| compound | space group | theory | magnetization M [μB per atom] |
|---|---|---|---|
| Ba2LaAuO6 | C2/m | r2SCAN | 0.00 |
| Ba3Al2Sb4 | C2/m | HSE06 | 0.00 |